Simulation summary

[HSE06] monoclinic Ba2CaTaO6(010) (C2/m, no. 12), 8.9 Å film: calculated band gap = 0.00 eV